DFT results

formula; space group; method; remark; highest-frequency Γ mode without LO–TO splitting [cm⁻¹]
LaAlTa2O8; I-4; SevenNet-l3i5 (machine-learned potential); without LO-TO splitting; 813
Ba2TlNbO6; C2/m; MACE-MPA-0 (machine-learned potential); without LO-TO splitting; 688